| formula | symmetry | system | method | result |
|---|---|---|---|---|
| Ti3MoW2Ge2Si | Amm2 | - | GGA-PBEsol | density of electronic states g(E) within roughly 0.4 eV on either side of the Fermi level 0.754 states/eV per atom; VRH shear modulus G 85.75 GPa; Hill-averaged Young's modulus 224.5 GPa; highest Γ-point phonon frequency of the simulation cell 471.3 cm-1; mixing energy relative to Ti3Mo3Ge2Si and Ti3W3Ge2Si in the P-62m structure -1.292 meV per atom; polycrystalline Poisson's ratio ν (Hill average) 0.309 |
| Sn2SiC | Cm | - | HSE06 | density of electronic states g(E) within roughly 0.4 eV on either side of the Fermi level 0.083 states/eV per atom |
| Mo3AlCN | P-3m1 | on the lattice of Ti3AlCN | r2SCAN+SOC | density of electronic states g(E) within roughly 0.4 eV on either side of the Fermi level 0.762 states/eV per atom |
| Zr-Fe compound ZrFe5 | F-43m | - | HSE06 | density of electronic states g(E) within roughly 0.4 eV on either side of the Fermi level 0.254 states/eV per atom; spin polarisation near the Fermi level 13.05 %; highest Γ-point phonon frequency of the simulation cell 377.1 cm-1; maximum site-projected spin moment 3.190 μB |
| La2NiZnC | P4/mmm | - | r²SCAN | density of electronic states g(E) within roughly 0.4 eV on either side of the Fermi level 0.772 states/eV per atom |
| Ta-V-Cu-Zn compound TaVCu6Zn4 | I4/mmm | - | GGA-PBEsol | density of electronic states g(E) within roughly 0.4 eV on either side of the Fermi level 0.473 states/eV per atom; highest Γ-point phonon frequency of the simulation cell 278.4 cm-1 |
| TiRuSi (titanium ruthenium silicide) | Pnma | - | r2SCAN+rVV10 | density of electronic states g(E) within roughly 0.4 eV on either side of the Fermi level 0.444 states/eV per atom |
| Pt4Se7S | P3m1 | - | r2SCAN+D3(BJ) | density of electronic states g(E) within roughly 0.4 eV on either side of the Fermi level 0.171 states/eV per atom; highest Γ-point phonon frequency of the simulation cell 307.7 cm-1; mixing energy relative to PtS2 and PtSe2 in the P-3m1 structure 3.259 meV per atom |